{"compound": "bare Ru(0001) surface", "system": "reaction Ru(acac)3 → Ru(acac)2* + acac* (Ru(acac)3 = tris(acetylacetonato)ruthenium) at a full inhibitor layer of bis(dimethylamino)dimethylsilane (bound by SiMe2(NMe2)2 → SiC6H17N2* + ½ H2; 1.9 per nm²), less one molecule per cell,, surface cell area 1.57 nm²", "method": "rev-vdW-DF2//r2SCAN+rVV10", "remark": "not checked against measurements; the top may be a constrained point on the way into the layer", "ΔETS (vs. separated reactants) [eV]": 0.43, "change in transition-state energy due to the inhibitor (inhibited − uninhibited, most favorable site on each) [eV]": 3.56}
{"compound": "TiN(111) slab with NH groups filling all the positions that would continue the N sublattice", "system": "reaction N-H* + Hf(NEtMe)4 → N-Hf(NEtMe)3* + HNEtMe (Hf(NEtMe)4 = tetrakis(ethylmethylamido)hafnium), surface cell area 1.47 nm²", "method": "r2SCAN+rVV10", "remark": "this method missed its lab check on barriers; from a constrained structure, not a true saddle", "activation energy Ea referenced to the adsorbed state [eV]": 1.07, "ΔETS (vs. separated reactants) [eV]": 0.05}